First-principles data

HSE06 gives BeAl$_{2}$SiN$_{4}$ (I$\bar{4}$, tetragonal) a heat of formation of -1.37 eV per atom.